Simulation summary

crystal	space group	system	method	remark	result
tetragonal AgCd$_{2}$InSe$_{4}$	I-42m	Zr$_{\mathrm{In}}$ defect, 1 of 4 replaced	r2SCAN	doubtful: the moment doesn't fit the electron count, so bands are partly filled on this k-mesh	net magnetic moment of the simulation cell (spin only) 0.777 Bohr magnetons; max. atomic spin moment m$_{s}$ 0.377 Bohr magnetons
spinel ZnGa$_{2}$O$_{4}$	-	vanadium substitutional on Zn, 1 of 4 replaced	r2SCAN+rVV10	doubtful: the moment doesn't fit the electron count, so bands are partly filled on this k-mesh	net magnetic moment of the simulation cell (spin only) 2.708 Bohr magnetons; max. atomic spin moment m$_{s}$ 2.037 Bohr magnetons
Zn3Mo2O9	P21/m	Ga substituting for Mo (site 2 of 2), 1 in 4	MS0	-	net magnetic moment of the simulation cell (spin only) 3 Bohr magnetons; max. atomic spin moment m$_{s}$ 0.715 Bohr magnetons
monoclinic Ga$_{3}$Al$_{4}$N$_{7}$	C2/m	Hg$_{\mathrm{Al}}$ defect (site 2 of 2), 1 of 16 replaced	mBEEF	-	net magnetic moment of the simulation cell (spin only) 1 Bohr magnetons; max. atomic spin moment m$_{s}$ 0.164 Bohr magnetons
baddeleyite TiO$_{2}$	-	Y$_{\mathrm{Ti}}$ defect, dopant: Y, 25%	PBEsol+U	-	net magnetic moment of the simulation cell (spin only) 1 Bohr magnetons; max. atomic spin moment m$_{s}$ 0.495 Bohr magnetons
orthorhombic CsCdZn$_{3}$As$_{3}$	Pmm2	V$_{\mathrm{As}}^{0}$ defect (next to 2 Cd and 2 Zn), 32-atom supercell	r2SCAN	doubtful: the moment doesn't fit the electron count, so bands are partly filled on this k-mesh	net magnetic moment of the simulation cell (spin only) 0.556 Bohr magnetons; max. atomic spin moment m$_{s}$ 0.087 Bohr magnetons
trigonal In$_{4}$GaAlP$_{6}$	P3m1	V$_{\mathrm{P}}^{0}$ defect (site 2 of 6), 48-atom supercell	DD-RSH-CAM	doubtful	net magnetic moment of the simulation cell (spin only) 0.500 Bohr magnetons; max. atomic spin moment m$_{s}$ 0.058 Bohr magnetons
triclinic ZrTi$_{2}$VS$_{8}$	P-1	Ti$_{\mathrm{i}}^{0}$ defect, 36-atom supercell	HISS	-	net magnetic moment of the simulation cell (spin only) 7 Bohr magnetons; max. atomic spin moment m$_{s}$ 2.268 Bohr magnetons
wolframite-type GaTaO$_{4}$	-	Pt$_{\mathrm{Ga}}$ defect, 1 of 4 replaced	r2SCAN	-	net magnetic moment of the simulation cell (spin only) 1 Bohr magnetons; max. atomic spin moment m$_{s}$ 0.549 Bohr magnetons
rhombohedral CdB$_{2}$GeO$_{6}$	R-3	Be$_{\mathrm{B}}$ defect, 1 of 8 replaced	revTPSS	-	net magnetic moment of the simulation cell (spin only) 0.999 Bohr magnetons; max. atomic spin moment m$_{s}$ 0.170 Bohr magnetons
monoclinic CsRbHOCl	Cm	V$_{\mathrm{Cl}}^{0}$ defect, 30-atom supercell	r2SCAN	-	net magnetic moment of the simulation cell (spin only) 1 Bohr magnetons; max. atomic spin moment m$_{s}$ 0.015 Bohr magnetons
tetragonal IrNi$_{6}$Cu	P4/mmm	Fe$_{\mathrm{Ni}}$ defect (next to 4 Ir and 8 Ni), 1 of 24 replaced	PBEsol	doubtful	net magnetic moment of the simulation cell (spin only) 13.16 Bohr magnetons